DFT results

formula, space group, system, functional, atomic volume [A^3/atom]
B2NP, P-4m2, -3% biaxial strain in the (110) plane, mBEEF, 8